Computed values

The (11-20) surface plane of AsIn<sub>2</sub>P (No. 166) (t<sub>film</sub> = 5.9 Å) was studied in DFT-PBEsol, where its mean distance to the nearest neighbour equals 2.706 Å, its distance between the film's outermost nuclei equals 3.885 Å and its shortest distance between two atoms equals 2.675 Å. Within DFT-r2SCAN, the point defect Cl<sub>O</sub> (3-fold site) in Ag<sub>3</sub>O<sub>4</sub>V (No. 2) (substitution level 1/16) is found to have a lattice constant a of 5.025 Å, a lattice constant b of 5.688 Å, a lattice constant c of 9.616 Å, a mean distance from the doped site to its nearest neighbour of 2.267 Å and a change in volume per atom of 4.137 %.